1. Mg2 Rh1 Sr1 (space group No. 160): WC density of states within about 0.2 eV of the Fermi energy 0.487 states/eV per atom, Fermi velocity averaged over the Fermi surface 5.137 10⁵ m/s
2. Au2 Pd2 Zn1 (space group No. 139): r2SCAN meta-GGA mean atomic volume 15.5 Å³ per atom
3. Al1 Co2 Fe1 (space group No. 225), under uniaxial strain of +1.5% in the [111] direction: r2SCAN meta-GGA a 5.677 Å, density ρ 7.289 g/cm^3, average nearest-neighbour interatomic distance 2.448 Å, minimum first-shell distance around Al 2.449 Å, longest center-to-vertex distance in the Al coordination polyhedron 2.485 Å, average transverse strain -0.284 %; vs experimental value: unstrained Al1 Co2 Fe1 (Heusler, Fm-3m): a = 5.73 Å
4. TiMnCoSn (space group F-43m): HISS lowest Γ-point phonon frequency excluding acoustic modes (imaginary reported as negative) 242.4 cm^-1
5. C3 Cd1 N6 Sr2 (space group No. 12): PET-OMAD-S (machine-learned potential) arithmetic mean of the Voigt and Reuss shear moduli 16.70 GPa, E_Hill 46.26 GPa, Γ-point frequency of the computational cell's topmost phonon branch 2021 cm^-1, alloy formation enthalpy from the R-3m parent compounds CdCN2 and SrCN2 8.323 meV/atom, VRH Poisson's ratio 0.385, longitudinal sound velocity vl (polycrystalline) 4.938 km/s
6. Mg2RuZn (space group Imm2): DFT (PBEsol) VRH Poisson's ratio 0.287, longitudinal sound velocity vl (polycrystalline) 5.031 km/s, aggregate shear-wave velocity VS 2.751 km/s, elastic Debye temperature θD 365.9 K
7. ZrAgGa (space group I4mm): r2SCAN meta-GGA phonon resistivity ρph perpendicular to c at T = 300 K 14.88 micro-ohm cm, phonon-induced electrical resistivity in the c direction at 300 K 23.25 micro-ohm cm, electron-phonon coupling strength λ 0.253, mean free path le of conduction electrons at 300 K 10.53 nm
8. Ag1 Au3 Zn4 (space group No. 166): MS-B86bl calculated bandgap 0.00 eV